Simulation summary

| compound | symmetry | system | functional | remark | E_surf [J/m²] | measured |
|---|---|---|---|---|---|---|
| MnFeGe2 | P21 | (100) surface, 4.6 Å film | DFT (PBE) | doubtful: it includes the strain energy of another functional's geometry | 1.1 | - |
| niccolite (NiAs) | - | (11-20) surface, 11.0 Å thick film | PET-OMAD-S (machine-learned potential) | - | 1.1 | - |
| NiRuHf2(110) surface | Fm-3m | 6.8 Å thick film | DFT (PBE) | - | 1.7 | - |
| GaAgBeS3(100) surface | P-1 | 14.6 Å thick film | DFT (PBE) | doubtful: it includes the strain energy of another functional's geometry | 0.6 | - |
| CrYO3(001) surface | Pnma | 7.8 Å thick film | PET-OMat-S (machine-learned potential) | not the ground state | 1.5 | - |
| NiPdGe(100) surface | P4/nmm | 3.6 Å thick film | RPBE | doubtful: it includes the strain energy of another functional's geometry | 1.3 | - |
| CuAg(110) surface | P4/nmm | 5.9 Å thick film | DFT (LDA) | doubtful: it includes the strain energy of another functional's geometry | 1.5 | - |
| hexagonal CdS(11-20) surface | - | 12.4 Å thick film | DFT (PBE) | doubtful: it includes the strain energy of another functional's geometry | 0.3 | - |
| Ge2N2O(010) surface | Cmc21 | 8.8 Å thick film | DFT (PBE) | - | 1.5 | - |
| antifluorite K2O(110) surface | Fm-3m | 9.0 Å thick film | DFT (r2SCAN) | - | 0.4 | - |
| SnNiAuIn(11-20) surface | P3m1 | 8.3 Å thick film | PET-OMat-S (machine-learned potential) | - | 0.8 | - |
| Fe2CoNi | Pmmm | (110) surface, 8.2 Å film | DFT (PBE) | - | 2.1 | - |
| wurtzite ZnSe(11-20) surface | P63mc | 8.0 Å thick film | DFT (r2SCAN) | - | 0.4 | ZnSe (F-43m): surface energy = 0.6 J/m² ((110) face, fracture energy, fracture experiments) |
| GaAlS3 | C2/m | (010) surface, 7.2 Å film | PW91 | doubtful: it includes the strain energy of another functional's geometry | 0.1 | - |
| Heusler LiAg2Sn | Fm-3m | (110) surface, 4.6 Å film | PET-MAD-S 1.6 (machine-learned potential) | - | 0.6 | - |
| BiSbSTe2(010) surface | Pm | 14.7 Å thick film | PET-OMat-S (machine-learned potential) | - | 0.3 | - |
| MoP(11-20) surface | P-6m2 | 6.4 Å thick film | DFT (LDA) | doubtful: it includes the strain energy of another functional's geometry | 2.8 | - |
| SnMgSTe(11-20) surface | R3m | 6.1 Å thick film | DFT (LDA) | - | 0.5 | - |
| NbPSe(100) surface | Immm | 5.1 Å thick film | PET-OMat-S (machine-learned potential) | - | 1.0 | - |
| MoGeSi(010) surface | Fdd2 | 4.4 Å thick film | DFT (LDA) | doubtful: it includes the strain energy of another functional's geometry | 2.0 | - |
| SnTiS4(110) surface | Imma | 7.5 Å thick film | RPBE | doubtful: it includes the strain energy of another functional's geometry | 0.1 | - |
| SrLi4CTe | R3m | (11-20) surface, 4.3 Å film | PET-OMAD-S (machine-learned potential) | doubtful: the cells may differ in a second way, such as a distortion that only some of them made, so their differences needn't come from the stated change | 0.3 | - |
| MoWN2(100) surface | Imm2 | 4.3 Å thick film | r2SCAN+rVV10 | doubtful: it includes the strain energy of another functional's geometry | 2.5 | - |
| ZnMgO2(11-20) surface | P3m1 | 4.9 Å thick film | rigid-ion Morse (force field) | - | 1.3 | - |